Computed values

SeO2 (selenium(IV) oxide) (Pmc2_1), +0.75% (100) biaxial strain | HSE06+D3 | calculated energy band gap: 5.19 eV